{"formula": "Au3 Nb1 Se1 Te3", "sg": "R3m", "xc": "MS2", "calculated min. direct gap [eV]": 1.314}
{"formula": "Al2 As6 B1 Ga3", "sg": "P3m1", "case": "+1.6% equibiaxial strain in (0001), other strain components zero", "xc": "HSE06", "calculated min. direct gap [eV]": 0.578, "total energy per atom referenced to zero strain [meV/atom]": 6.367, "mean biaxial stress (tension positive) [GPa]": 2.877}